1. HfNbNiSi2 (C2/m), Co substituting for Ni, 1 in 6: DFT-r2SCAN near-Fermi-level density of states (DOS, window half-width ≈ 0.4 eV) 0.510 states/eV per atom
2. Ag₄In (I4/m), Li(Ag), 6.25% Li substitution: vdW-DF2 (remark: doubtful) near-Fermi-level density of states (DOS, window half-width ≈ 0.4 eV) 0.300 states/eV per atom
3. Sc4SbTeSe2 (P2/m): BLYP near-Fermi-level density of states (DOS, window half-width ≈ 0.4 eV) 0.592 states/eV per atom
4. Co₅Al₂Ga₄ (Imm2): DFT-r2SCAN near-Fermi-level density of states (DOS, window half-width ≈ 0.4 eV) 0.440 states/eV per atom, mixing enthalpy with respect to Immm Co₅Ga₆ and Immm Co₅Al₆ -8.683 meV/atom
5. Mn₂IrRh₂PtAl₂ (P4̄m2): DFT-PBEsol near-Fermi-level density of states (DOS, window half-width ≈ 0.4 eV) 0.382 states/eV per atom, spin polarization near the Fermi level 42.62 %, largest single-site spin moment (m_max) 3.607 μ_B
6. Cu₃AsS₄ (P4̄3m), Pb(Cu), sublattice concentration 1/12: DFT (LDA) near-Fermi-level density of states (DOS, window half-width ≈ 0.4 eV) 0.430 states/eV per atom
7. ytterbium rhodium silicide (YbRh₂Si₂) (I4/mmm), Si(Rh)⁰, 25-atom simulation cell: DFT (LDA) near-Fermi-level density of states (DOS, window half-width ≈ 0.4 eV) 0.414 states/eV per atom
8. Pd₂CuSn (P4/mmm), V(Sn)⁰, 32-atom simulation cell: optB88-vdW (remark: doubtful: the average over energy may be far from the value at the Fermi level itself, and can even change the other way) near-Fermi-level density of states (DOS, window half-width ≈ 0.4 eV) 0.340 states/eV per atom
9. Mg₄IrNiIn₂ (P6̄m2), Cd(Mg) (next to 3 In, 3 Ir, 4 Mg and 1 Ni), sublattice concentration 1/16: r²SCAN+SOC near-Fermi-level density of states (DOS, window half-width ≈ 0.4 eV) 0.447 states/eV per atom
10. Ba₈Mg (I4/mmm): DFT-PBEsol near-Fermi-level density of states (DOS, window half-width ≈ 0.4 eV) 1.415 states/eV per atom
11. Sc₄Pd₂CuGa (R3̄m), Ge(Ga), sublattice concentration 1/4: DFT-PBEsol near-Fermi-level density of states (DOS, window half-width ≈ 0.4 eV) 0.727 states/eV per atom
12. ScNi₄As₂ (P4₂/mnm), V(As)⁰, 28-atom simulation cell: HSEsol near-Fermi-level density of states (DOS, window half-width ≈ 0.4 eV) 0.488 states/eV per atom